DFT results

crystal, symmetry, system, functional, remark, result
Hf2Sn, I4/mmm, "(001) slab, t_film = 14.4 Å", PET-OMAD-S (machine-learned potential), -, specific surface energy 2.44 J m-2
Co5Al, P-62m, "(10-10) slab, t_film = 7.4 Å", hybrid DFT (HSE06), "doubtful: the cells may be in different spin or electronic states, so their differences needn't come from the stated change", density of states N(E) averaged over approximately EF ± 0.2 eV 0.264 states/eV per atom; spin polarisation near the Fermi level -9.26 %; highest spin magnetic moment among all atomic sites 2.070 Bohr magnetons
In7AsSb6, I-4m2, "Cd substituting for In (site 2 of 4), 1 in 14", DFT (LDA), doubtful: it includes the strain energy of another functional's geometry, ΔE_sub 0.53 eV
Ti2RhPtCu2Al2, P-4m2, "neutral Rh-on-Al antisite, 32-atom cell, from the pure elements", DFT-PBEsol, -, formation energy E_f 1.23 eV
SiO2, I-42d, "Li substituting for Si, 25% Li", optPBE-vdW, -, total spin magnetic moment of the cell 3 Bohr magnetons; highest spin magnetic moment among all atomic sites 0.589 Bohr magnetons
ZrSe5, Cmcm, -, DFT (LDA), doubtful: it includes the strain energy of another functional's geometry, formation energy -0.70 eV atom⁻¹
CaY2Ru, P4/mmm, "(110) surface, 9.6 Å film", DFT (r2SCAN), -, computed electronic band gap 0.00 eV
Sr2Ni3, P-3m1, -, DFT (r2SCAN), -, density of states N(E) averaged over approximately EF ± 0.2 eV 0.804 states/eV per atom
FeCo2Ge2, Pmma, "Au substituting for Co (11-fold site), 1 in 12", DFT (r2SCAN), -, ΔE_sub 1.42 eV
MgZrRhNi, F-43m, -, DFT (r2SCAN), -, lattice parameter a 6.305 angstrom
Pt3Al2, P63/mmc, -, r2SCAN+SOC, -, density of states N(E) averaged over approximately EF ± 0.4 eV 0.224 states/eV per atom
Ba2AgIn3Sn4, C222, "Ga_Sn defect (site 1 of 3), 1 out of 12", hybrid DFT (HSE06), -, density of states N(E) averaged over approximately EF ± 0.4 eV 0.283 states/eV per atom